formula  symmetry  case  functional  remark  result
monoclinic HfO$_2$  -  Co substitutional on Hf (Co$_{\mathrm{Hf}}$), total magnetic moment 3 μB for q = +2 and 2 μB for q = +1, metastable configuration at q = +2  r2SCAN  the same atoms are lower as another defect; the spin is unsure; one charge would lose its carrier to a band; such values missed their lab check  ħΩ (charge +2, +2/+1 configuration coordinate) 23 meV; Franck–Condon energy E$_{FC}$ in final charge state +1, from the ground-state geometry of initial charge state +2 0.63 eV; Huang–Rhys S of the final charge state +1 after a vertical transition at the geometry of charge state +2 16; ħΩ (charge +1, +2/+1 configuration coordinate) 28 meV; luminescence band width at 0 K for capture of an electron by the defect with charge +2 0.41 eV
amorphous indium-gallium oxide (1:2 In:Ga)  -  O atom (bonded to 1 In and 2 Ga; 3.30 Å from the defect) at interstitial H (charge -1; as a hydroxyl; nearest metals Ga at 2.3 Å, Ga at 2.6 Å, Ga at 2.7 Å, In at 2.8 Å and Ga at 3.1 Å)  HSE06 on r2SCAN geometries  such values missed their lab check; a learned potential made the glass; metals trap two of the electrons, and in HSE06 such forms are almost never as stable as charge +1; includes a lasting rearrangement of the glass  C_Q(¹⁷O) 2.40 MHz
reaction Cu(hfac)(vtms)* → Cu(hfac)* + vtms* on Al-terminated θ-CuAl2(001) precovered with 15.9 Al per nm²  -  1.83 nm² cell, hfac: hexafluoroacetylacetonate, vtms: vinyltrimethylsilane, SiC5H12  RPBE//rev-vdW-DF2  the surface itself rearranges; only an estimate, as no saddle converged; further bonds break past the saddle  TS energy vs. gas-phase reactant -0.35 eV
gas-phase reaction CF2 → CF + F  -  -  a collision-limit estimate on r2SCAN-D4//PBE0-D3(BJ)  not checked against measurements  log10 of an upper bound on the high-pressure rate constant in s⁻¹ at 200 °C -39.7; log10 of an upper bound on the high-pressure rate constant in s⁻¹ at 300 °C -29.8; log10 of an upper bound on the high-pressure rate constant in s⁻¹ at 400 °C -22.9
gaseous ZnMe(GeH3)  -  name: (germyl)(methyl)zinc  binary-encounter-Bethe (BEB) theory on Hartree-Fock orbitals with an ωB97M-V threshold  not checked against measurements  electron-impact ionisation rate coefficient for Maxwellian electrons at kT = 2 eV 3.9e-16 m³/s; electron-impact ionisation rate coefficient for Maxwellian electrons at kT = 3 eV 2.9e-15 m³/s; electron-impact ionisation rate coefficient for Maxwellian electrons at kT = 5 eV 1.8e-14 m³/s; electron-impact ionisation rate coefficient for Maxwellian electrons at kT = 10 eV 8.4e-14 m³/s
gas-phase ion-pair formation e⁻ + GaH2(OSiMe3) → GaH2⁺ + OSiMe3⁻ + e⁻  -  -  ωB97M-V//ωB97X-D3(BJ)  not checked against measurements  reaction threshold energy from thermochemistry at 0 K 8.79 eV
Ru(0001) (clean surface)  -  reaction HfCp(NMe2)3 → Hf(C5H5)(NMe2)2* + NMe2* (HfCp(NMe2)3 = (cyclopentadienyl)tris(dimethylamido)hafnium) at a full inhibitor layer of 1-hexyne (bound by BuCCH → C6H9* + ½ H2; 6.3 per nm²), less one molecule per cell,, 1.57 nm² surface unit cell  optB88-vdW//r2SCAN+rVV10  not checked against measurements; a structure isn't fully relaxed; a surface atom is drawn up, over an unknown barrier; from a constrained structure, not a true saddle  transition-state level, with the zero of energy at the separated reactants 6.06 eV; activation barrier from the adsorbed state 6.84 eV; shift of the transition-state energy by the inhibitor, inhibited less uninhibited surface, each at its best site 7.77 eV
amorphous Ga2O3  -  O atom (neighbours Ga at 1.87 Å (which has 3 O), Ga at 1.95 Å (5 O), Ga at 1.95 Å (4 O); 1.91 Å from the defect) at an O vacancy holding one H (charge 0; as H on metal; the missing O was bonded to 3 Ga; nearest metals Ga at 1.2 Å, Ga at 1.8 Å, Ga at 2.5 Å, Ga at 3.1 Å and Ga at 3.2 Å)  LAK on r2SCAN geometries  a learned potential made the glass; this form is never the stable one in HSE06  N$_s$↑ − N$_s$↓ in the atom's PAW sphere 0.004 electrons; p spin population ρ$_p$ inside the atom's PAW sphere 0.076 electrons
tetragonal MoSi$_2$  I4/mmm, #139  Cl substitutional on Si (Cl$_{\mathrm{Si}}$)  r2SCAN  -  relaxation volume in a 225-site supercell 5.2 Å^3; nearest defect atom–Mo distance 2.46 Å; off-center displacement of the Cl defect atom 0.15 Å; Bader charge of the Cl defect atom -0.68 e
orthorhombic LuNiGa$_2$  Cmcm, #63  relaxed using the r2SCAN functional, a the shortest axis and b the longest  r2SCAN+SOC  -  G/A (ballistic) across (111) 0.512 ×10¹⁵ S/m²
bare (001) surface of C54-TiSi$_2$  -  C atom (in C4H10N; bonded to 3 H and C, and to Ti of the surface) of reacted Ta(NtBu)(NEt2)3 (split into C12H29N3Ta (on Si and Ti) and C4H10N (on Si and Ti)), adsorbate coverage of 0.64 per nm²  r2SCAN ΔSCF on r2SCAN+rVV10 geometries  not checked against measurements; the thin slab distorts; the surface is metastable, as it has a lower form; other products may be lower  core-level C 1s binding-energy shift (relative to C bonded to 3 H and C in gaseous Ta(NtBu)(NEt2)3, 1.53 Å from its heavy neighbour, after adding the adsorbate-free surface's work function) -1.17 eV; initial-state part of the C 1s shift (relative to C bonded to 3 H and C in gaseous Ta(NtBu)(NEt2)3, 1.53 Å from its heavy neighbour, after adding the adsorbate-free surface's work function) 1.07 eV; final-state (screening) part of the C 1s shift (relative to C bonded to 3 H and C in gaseous Ta(NtBu)(NEt2)3, 1.53 Å from its heavy neighbour, after adding the adsorbate-free surface's work function) -2.24 eV
Zr(NEtMe)4 adsorbed on fluorinated wurtzite ZnO(10-10), with 11.9 F per nm²  -  intact molecule, surface coverage 0.50 nm^-2  r2SCAN+rVV10  the surface is metastable, as it has a lower form; a bond of the surface opens  surface deformation energy 2.13 eV; adsorbate distortion energy 1.37 eV; adsorbate-surface interaction energy E$_{int}$ at the adsorbed geometry -6.54 eV; E$_{ads}$,nl (nonlocal dispersion part of the adsorption energy) -0.94 eV